Calculated properties

* bare Co(0001) substrate, ordered monolayer of the alcohol C4H10O (R-OH → RO* + ½ H2, R = butyl), 4.76 molecules per nm², 1 per cell: rev-vdW-DF2 (remark: this kind of calculation missed its lab check; such changes were mostly too negative) coating-induced work function change -2.09 eV